[PBEsol on HSE06 geometries] C [Fd-3m], O on C's site, charge +1, spin 1/2, about C3v symmetry, nucleus: C with 4 C at 1.54 to 1.55 Å, 2.52 Å from the atom with the most spin, mean of 6 alike: isotropic ¹³C hyperfine coupling constant = 9.70 MHz, ¹³C anisotropic hyperfine parameter b (A∥ = a + 2b) = 1.22 MHz, Voronoi spin population of the atom = 0.009 electrons
[HSE06-D3(BJ)//r2SCAN+rVV10] surface-fluorinated α-Al2O3(0001), 10.2 F nm⁻², reaction Al* + 3 F* → Al vacancy + AlF3(g) at a top Al atom (originally bonded to 3 F and 3 O), in a rebuilt form of the surface, 1.37 nm² cell (remark: not checked against measurements; the starting site has a lower form; the surface has many rebuilt forms, and lower ones may exist): energy change on desorption of the etch product = 4.54 eV
[HSE06 band edges on the r2SCAN+rVV10 line-up] a shorted capacitor of tetragonal (P4mm) PbTiO3 (001) between Pd(001) electrodes, 17 cation planes thick, ending in TiO2, fcc Pd strained to fit the film, abrupt single-domain model (remark: this method missed its lab check; carriers spilled into the film in r2SCAN+rVV10, so barriers and fields reflect a pinned band edge, not the interface): φBn at the interface where P points from the electrode into the film = 1.52 eV, conduction-band offset from the electrode Fermi level (P toward the interface) = 0.44 eV, hole barrier Φh at the interface with negative bound polarization charge = 1.37 eV, hole barrier height for polarization directed toward the interface = 2.46 eV
[r2SCAN meta-GGA] InGaZnO4 quenched into the amorphous state at 3 K ps⁻¹, Ga atom (bonded to 4 O; to 5 O without the defect; 2.53 Å from the defect) at an O vacancy (charge +2; the missing O was bonded to 1 In, 2 Ga and 1 Zn; nearest metals In at 2.2 Å, Zn at 2.4 Å, Ga at 2.5 Å, Ga at 2.8 Å and In at 3.1 Å) (remark: such values missed their lab check; a learned potential made the glass): ⁷¹Ga quadrupolar coupling constant C_Q = 17.9 MHz, quadrupolar asymmetry parameter ηQ = 0.27